First-principles data

Within PET-MAD-S 1.6 (machine-learned potential), Ca₂ZnTe₃ in P-3m1 is found to have an E_f of -1.32 eV atom⁻¹.
Ag₂ZnI₄ in I-4 was studied in SevenNet-0 (machine-learned potential), where its E_f equals -0.56 eV atom⁻¹.
InGa₃P₃As in P3m1 was studied in DFT (LDA), where its E_f equals -0.31 eV atom⁻¹.
Within hybrid DFT (HSE06), SiSn in I212121 (remark: doubtful: it includes the strain energy of another functional's geometry) is found to have an E_f of 0.13 eV atom⁻¹.
ordered PbSi₁.₅Ge₁.₅ in Cm was studied in DFT (r2SCAN), where its E_f equals 0.24 eV atom⁻¹.
Within SCAN+rVV10, MgCd₂ZnTe₄ in R3m is found to have an E_f of -0.56 eV atom⁻¹.
MgYNS in P4/mmm was studied in DFT (r2SCAN), where its E_f equals -1.61 eV atom⁻¹.
HgBi₂F₈ in C2/m was studied in PET-MAD-S 1.6 (machine-learned potential), where its E_f equals -2.32 eV atom⁻¹.
In₅GaSe₃S₃ in P3m1 was studied in rVV10, where its E_f equals -0.55 eV atom⁻¹.
Within MACE-MPA-0 (machine-learned potential), Co4CuAgAl2 in Cmmm is found to have an E_f of -0.04 eV atom⁻¹.
Ti₂Mo in Fmmm was studied in PET-OMat-S (machine-learned potential), where its E_f equals -0.04 eV atom⁻¹.
MgPd5As in P4/mmm was studied in DFT (r2SCAN), where its E_f equals -0.53 eV atom⁻¹.
Within PET-OMat-S+D3(BJ) (machine-learned potential), Al3NP2 in P3m1 is found to have an E_f of -0.61 eV atom⁻¹.
Within MACE-MPA-0 (machine-learned potential), MgTa₂O₆ in Imm2 is found to have an E_f of -2.98 eV atom⁻¹.
Within PET-OMat-S (machine-learned potential), Ba4LiZn3Ge4 in I-42m is found to have an E_f of -0.48 eV atom⁻¹.
Within GAM, Ba₃Y₄O₉ in R3 is found to have an E_f of -2.80 eV atom⁻¹.
Within r²SCAN+rVV10, HfNi₂Si₂ in I4/mmm is found to have an E_f of -0.79 eV atom⁻¹.
Within SevenNet-l3i5 (machine-learned potential), YZnSi in I4₁md is found to have an E_f of -0.65 eV atom⁻¹.
ordered In₀.₂Ga₀.₈P in I-4 was studied in DFT (PBEsol), where its E_f equals -0.36 eV atom⁻¹.
Within hybrid DFT (HSE06), LaHfAs₂ in R-3m is found to have an E_f of -1.47 eV atom⁻¹.
Within DFT (PBEsol), Hf₂VSe₄Te₂ in P3m1 (remark: doubtful: it includes the strain energy of another functional's geometry) is found to have an E_f of -0.92 eV atom⁻¹.
Within DFT (PBEsol), CuInAl₃GaO₈ in R3m is found to have an E_f of -2.27 eV atom⁻¹.
PbGeSTe in Cm was studied in hybrid DFT (HSE06), where its E_f equals -0.27 eV atom⁻¹.
AuSbSe₂ in R-3m was studied in TPSS (remark: doubtful: it includes the strain energy of another functional's geometry), where its E_f equals -0.03 eV atom⁻¹.
Ti₃NbGa₂N₂ in P3m1 was studied in SevenNet-0 (machine-learned potential), where its E_f equals -1.15 eV atom⁻¹.
Cd3MgS3Te in R3m was studied in DFT (PBEsol), where its E_f equals -0.72 eV atom⁻¹.
Within vdW-DF-cx, Sn₄C₃Ge in I-42m is found to have an E_f of 0.76 eV atom⁻¹.
Ti₂Ru₃P₂ in R3m was studied in DFT (LDA) (remark: doubtful: it includes the strain energy of another functional's geometry), where its E_f equals -0.75 eV atom⁻¹.
RuAu in P-3m1 was studied in hybrid DFT (HSE06), where its E_f equals 0.22 eV atom⁻¹.
Within DFT (PBEsol), Ag₅Pt in Cmmm is found to have an E_f of 0.00 eV atom⁻¹.
WV₃N₄ in P3m1 was studied in hybrid DFT (HSE06), where its E_f equals -0.65 eV atom⁻¹.
Within PET-OMat-S (machine-learned potential), RhTeS₂ in C2/m is found to have an E_f of -0.28 eV atom⁻¹.